{"formula": "SnS", "sg": "I4/m, No. 87", "case": "(1 1 0) facet, 11.8 Å film", "xc": "MACE-MPA-0 (machine-learned potential)", "surface energy per unit area [J/m²]": 0.1}
{"formula": "Pd3Ir", "sg": "I4/mmm, No. 139", "case": "(1 0 0) facet, 5.8 Å film", "xc": "PBEsol", "surface energy per unit area [J/m²]": 2.2}
{"formula": "YLa4Ca", "sg": "P4/mmm, No. 123", "xc": "mBEEF", "remark": "doubtful: it includes the strain energy of another functional's geometry", "E_f [eV/atom]": 0.0}
{"formula": "SrPdMnGe2", "sg": "I-4m2", "case": "(100) surface, 8.5 Å film", "xc": "HISS", "WF [eV]": 3.9}
{"formula": "GaAlBP3", "sg": "Cm", "case": "neutral Li interstitial, 36-atom cell, from the pure elements", "xc": "HSE06", "remark": "doubtful: it includes the strain energy of another functional's geometry", "energy of formation [eV]": 1.1}
{"formula": "Sn4CuAu2", "sg": "C2/m, No. 12", "case": "(0 0 1) facet, 5.9 Å film", "xc": "HSE12", "remark": "doubtful", "WF [eV]": 4.2}
{"formula": "NiRuSi", "sg": "P3m1, No. 156", "case": "Mn(Ni) defect (next to 3 Ni, 6 Ru and 5 Si), 1 in 12", "xc": "PBEsol", "substitution energy E_sub [eV]": 0.3}
{"formula": "Ti2Sr3O6", "sg": "I4/mmm, No. 139", "xc": "PBEsol", "density of electronic states g(E) within roughly 0.4 eV on either side of the Fermi level [states/eV per atom]": 0.372}
{"formula": "AlNi2Nb", "sg": "P4/mmm, No. 123", "case": "(1 1 0) facet, 13.7 Å film", "xc": "r2SCAN", "mean nearest-neighbor separation [Å]": 2.480, "slab thickness between the outermost nuclei [Å]": 12.08, "shortest interatomic distance [Å]": 2.342}
{"formula": "AsP3", "case": "Pb substituting for As in a sheet, 1 in 12", "xc": "HSE06", "remark": "doubtful", "substitution energy E_sub [eV]": 1.3}
{"formula": "VNICl3", "case": "S substituting for Cl (site 3 of 3) in a sheet, 8.33% S", "xc": "r2SCAN", "remark": "doubtful", "EA [eV]": 6.1}
{"formula": "In2Ti5N3", "sg": "R-3m, No. 166", "case": "Tl(In) defect, 1 in 8", "xc": "r2SCAN", "lattice constant a [Å]": 3.065, "lattice constant c [Å]": 49.26, "⟨d⟩ from the doped site to its 12 NNs [Å]": 3.025, "per-atom volume change ΔV/V0 [%]": 0.239}
{"formula": "CoCeC2", "sg": "Cc, No. 9", "case": "(0 1 0) facet, 13.0 Å film", "xc": "HSE06", "theoretical VBM–CBM gap [eV]": 0.0}
{"formula": "HfNiSi", "sg": "R-3m", "xc": "HSE12s", "theoretical VBM–CBM gap [eV]": 0.1}
{"formula": "CoPt2Ni", "sg": "P4/mmm", "case": "(110) surface, 3.8 Å film", "xc": "SevenNet-l3i5 (machine-learned potential)", "surface energy per unit area [J/m²]": 1.8}
{"formula": "Cu2CaO3", "sg": "Pmmn, No. 59", "case": "Nb(Ca) defect, 1 in 8", "xc": "r²SCAN+SOC", "density of electronic states g(E) within roughly 0.4 eV on either side of the Fermi level [states/eV per atom]": 0.336}